Calculated properties

Compound, Symmetry, Theory, Calculated bandgap [eV]
ordered CsGa0.5Al0.5TiO4, P2_1, DFT (r2SCAN), 5.07
Ba2Pb6La4V5S22, P-1, hybrid DFT (HSE06), 0.74